Simulation summary

| Crystal | Case | Functional | Remark | Reaction energy relative to isolated adsorbed species, without coadsorbate interactions [eV] |
|---|---|---|---|---|
| AlH3Cl* → AlH3* + Cl* on Al/Ir-terminated IrAl(110) | - | rev-vdW-DF2 | this method puts whole depositions too far uphill; a bond is so stretched that an adsorbate may be little more than its pieces | 0.42 |
| reaction Ru(cyclo[C(CH(CH3)2)CHCHC(CH2)CHCH])(chd)* → Ru(chd)* + cyclo[C(CH(CH3)2)CHCHC(CH2)CHCH]* on Ru(0001) | chd: 1,3-cyclohexadiene | r2SCAN+rVV10//rev-vdW-DF2 | this method puts whole depositions too far uphill | -0.29 |